Simulation summary

wurtzite GaN doped with 25% Sc on the cation sites ((0001) film at -3% biaxial strain, one quasi-random Ga36Sc12N48 cell, uniform polarization reversal through the layered hexagonal structure) was studied in DFT-LDA (remark: not checked against measurements), where its ΔEsw (switching barrier) equals 560.3 meV per formula unit and its ΔE(reversed − initial), same dopant site occupancy equals 1.1 meV per formula unit.